| Formula | System | Theory | Remark | BE(C 1s) − BE(C 1s of C bonded to 3 H and C in gaseous GaEt3) [eV] |
|---|---|---|---|---|
| bare Cu2O(111) | C atom (in C4H10Ga; bonded to 3 H and C; one of 2 alike) of reacted GaEt3 (split into C4H10Ga (on O) and C2H5CuO (with CuO from the slab, with no bond to the surface)), coverage 0.81 per nm² | PBEsol ΔSCF on r2SCAN+rVV10 geometries | not checked against measurements; another termination may be more stable; the surface is metastable, as it has a lower form; includes a rearrangement of the slab; other products may be lower | -0.87 |